DFT results

Compound  Space group  Case  Theory  Calculated gap between the highest occupied and lowest unoccupied levels [eV]
tetragonal CuGa₂AsSe₂  I-4m2, No. 119  -  DFT-r2SCAN  0.190
cubic CaMgGa₂  Fm-3m, No. 225  In incorporated on the Mg sublattice, 1 of 8 replaced  DFT-HSE06  0.000